The Ge_Al–Si_Al pair in wurtzite aluminium nitride (charge -1, spin 1/2, about Cs symmetry, nucleus: Al with 4 N at 1.87 to 1.90 Å, 5.12 Å from the atom with the most spin, mean of 2 alike) was studied in r2SCAN on HSE06 geometries (remark: this charge is never the stable one), where its quadrupole coupling eQVzz/h of ²⁷Al equals 2.10 MHz and its net spin on the atom (in its Voronoi cell) equals 0.006 electrons.
Within PBEsol on HSE06 geometries, the La_Al–Zr_Al pair in alpha-aluminium oxide in R-3c, #167 (charge -1, spin 1, about C1 symmetry, nucleus: Al with 6 O at 1.85 to 2.01 Å, 3.47 Å from the atom with the most spin) is found to have a quadrupole coupling eQVzz/h of ²⁷Al of -5.66 MHz and a net spin on the atom (in its Voronoi cell) of 0.004 electrons.